{"formula": "Si2Ti", "sg": "Cmcm", "case": "ruthenium on the titanium site", "xc": "r²SCAN", "Bader charge of Ru [e]": -0.80, "magnetic moment of Ru [μB]": 0, "relaxation volume [Å³]": -0.1, "shortest Ru-Si distance [Å]": 2.45}
{"formula": "dissociative electron capture by gaseous HfCl4(CO) to form the HfCl4⁻ anion and neutral CO", "xc": "CCSD(T)//ωB97X-D3(BJ)", "remark": "not checked against measurements", "thermochemical threshold energy at 0 K [eV]": -0.92}
{"formula": "O vacancy capturing one H in amorphous In-W-O (In:W = 14:1)", "case": "H attached to In (1.88 Å) and a second In (1.91 Å), 2.39 Å from the closest O, charge state q = +1", "xc": "r²SCAN", "remark": "a learned potential made the glass; this method's wavenumbers just missed their lab check", "highest harmonic wavenumber of H [cm-1]": 1438, "Bader charge of H [e]": -0.44}
{"formula": "reconstructed amorphous SiO2 with OH", "case": "one impact of a neutral 25 eV Ar atom, at normal incidence, lateral offsets 1.06 Å from O (2.2 Å down from the top) and 1.50 Å from Si (2.4 Å down from the top), surface at 0 K", "xc": "r2SCAN molecular dynamics", "remark": "not checked against measurements; a longer run might end differently; one trajectory, not a mean; a learned potential made the glass", "number of the slab's bonds left broken": 0.00}
{"formula": "the reaction Ir(CH2CHCH2)2* → Ir(CH2CHCH2)(CH2CHCH)* + H* on Ir(111)", "xc": "rev-vdW-DF2", "remark": "this method missed its lab check", "activation barrier from the adsorbed reactant [eV]": 0.40}
{"formula": "bare (110) face of W", "case": "one impact of a neutral 50 eV Ar atom, projectile launched 30° from the normal, aimed to miss one top-layer tungsten atom by 1.73 Å and another by 0.96 Å, 0 K substrate", "xc": "r2SCAN molecular dynamics", "remark": "not checked against measurements; one trajectory, not a mean", "number of the slab's bonds left broken": 0.00}
{"formula": "6-layer WS2 multilayer stacked AbA BcB CaC AbA CaC AbA from the bottom up", "case": "sites labeled bottom to top, uppercase for anions and lowercase for cations", "xc": "optB86b-vdW", "remark": "not checked against measurements", "mean electrostatic potential at layer 2's atoms minus layer 1's (from the bottom) [mV]": -49.6, "mean electrostatic potential at layer 3's atoms minus layer 2's (from the bottom) [mV]": -57.5, "mean electrostatic potential at layer 4's atoms minus layer 3's (from the bottom) [mV]": -56.9, "mean electrostatic potential at layer 5's atoms minus layer 4's (from the bottom) [mV]": 56.3, "mean electrostatic potential at layer 6's atoms minus layer 5's (from the bottom) [mV]": -63.9}
{"formula": "amorphous Ga2O3", "case": "O atom (bonded to 3 Ga; 3.11 Å from the defect) at an O vacancy (charge +2; the missing O was bonded to 4 Ga; nearest metals Ga at 2.0 Å, Ga at 2.1 Å, Ga at 2.5 Å, Ga at 2.7 Å and Ga at 3.1 Å)", "xc": "HSE06 on r2SCAN geometries", "remark": "such values missed their lab check; a learned potential made the glass", "quadrupole coupling C_Q of ¹⁷O [MHz]": 5.24}
{"formula": "β-Si3N4(0001) covered with NH2 (6.0 nm⁻²) and NH (6.0 nm⁻²)", "case": "band of the less bonded N-H stretch of hydrogen-bonded NH2 bonded to Hf and Si (one mode per cell) at the reacting site before the step N-HfCl2(NH2)* + NH3 → N-HfCl(NH2)2* + HCl (earlier: HfCl4 binds at N-H and loses Cl as HCl, then NH3 replaces the grafted group's Cl with NH2, releasing HCl), lateral cell size 1.5 nm²", "xc": "rev-vdW-DF2", "remark": "such values missed their lab check in r2SCAN+rVV10", "harmonic wavenumber [cm-1]": 3407}
{"formula": "monoclinic HfO2", "case": "magnesium on the hafnium site, charge state +1, 1 unpaired electron, free-carrier scattering neglected, defect concentration 1×10²⁰ cm⁻³, directionally averaged", "xc": "r2SCAN + T-matrix and Boltzmann transport", "remark": "this method missed its lab check on dopants that give free carriers; the defect's scattering is probably a little low; leaves out scattering by the defect's spin or reorientation; the host's anharmonic force constants fit less well than usual; rough, as a distortion around the defect is nearly unstable", "lattice thermal conductivity at 300 K (free paths limited by boundaries to 20 nm) [W/(m K)]": 4.20, "lattice thermal conductivity at 300 K (free paths limited by boundaries to 100 nm) [W/(m K)]": 5.77, "lattice thermal conductivity at 300 K (free paths limited by boundaries to 1000 nm) [W/(m K)]": 7.60}
{"formula": "gaseous PtCl2(PMe3)", "case": "name: dichloro(trimethylphosphine)platinum", "xc": "r2SCAN-D4//ωB97X-D3(BJ)", "remark": "not checked against measurements", "vertical ionization energy [eV]": 7.95, "adiabatic ionization energy [eV]": 7.76, "vertical electron affinity [eV]": 1.06, "adiabatic electron affinity [eV]": 1.62, "anion vertical detachment energy [eV]": 2.75}
{"formula": "HI on aluminum-terminated D0₂₃-structured ZrAl3(110)", "xc": "r2SCAN+rVV10//rev-vdW-DF2", "remark": "the same calculation in rev-vdW-DF2 missed its lab check; some starts fell apart, so it may be short-lived", "adsorption energy (negative if bound) [eV]": -0.36}
{"formula": "Ge(111):H (1 H per top Ge)", "case": "etch step (*Ge)GeHCl2 → *GeCl + GeHCl(g) (GeHCl leaving), periodic slab with a lateral area of 1.25 nm²", "xc": "HSE06-D3(BJ)//r2SCAN+rVV10", "remark": "r2SCAN+rVV10 missed its lab check on desorption", "reaction energy (to the separated products) [eV]": 1.88, "desorption energy of the gaseous product [eV]": 0.69}
{"formula": "amorphous oxide with a metal composition of In:Ga:Zn = 1:3:6", "case": "O atom (bonded to 1 In, 1 Ga and 1 Zn; 2.88 Å from the defect) at an O vacancy holding two H (charge 0; as two H on metals; the missing O was bonded to 2 Ga and 1 Zn; nearest metals Ga at 1.8 Å, Ga at 1.9 Å, Zn at 2.5 Å, Ga at 2.6 Å and Zn at 3.2 Å)", "xc": "r²SCAN", "remark": "such values missed their lab check; a learned potential made the glass", "quadrupole coupling C_Q of ¹⁷O [MHz]": 4.69, "field-gradient asymmetry η": 0.39}
{"formula": "aqueous cleavage of the Si-Sb bond of SiF3-SbH2 (a cluster model of antimony-doped silicon) by F⁻", "case": "associative attack at 1 molar etchant, with 3 more water molecules included explicitly", "xc": "ωB97M-V/C-PCM//B3LYP-D4", "remark": "this method missed its lab check", "Gibbs energy of the reactant complex relative to the separated reactants (25 °C) [kJ/mol]": 36.4, "Gibbs energy of the first intermediate relative to the separated reactants (adduct, 25 °C) [kJ/mol]": -27.1, "Gibbs energy of the second transition state relative to the separated reactants (Si-O forms, 25 °C) [kJ/mol]": -14.0, "Gibbs energy of the second intermediate relative to the separated reactants (adduct, 25 °C) [kJ/mol]": -23.2, "Gibbs energy of the third transition state relative to the separated reactants (Si-Sb breaks, 25 °C) [kJ/mol]": -2.4, "Gibbs energy of the third intermediate relative to the separated reactants (with the bond broken and a new group on the center, 25 °C) [kJ/mol]": -27.6}
{"formula": "bare GaAs (110) substrate", "case": "F atom (bonded to Ga of the surface; F-surface Ga 1.76 Å) of reacted NF3 (split into FN (on As and Ga) and 2 × F (on Ga)), adsorbate coverage of 0.74 per nm²", "xc": "HSE06 ΔSCF on r2SCAN+rVV10 geometries", "remark": "not checked against measurements; other products may be lower", "core-level F 1s binding-energy shift (relative to F bonded to N in gaseous NF3) [eV]": -6.47}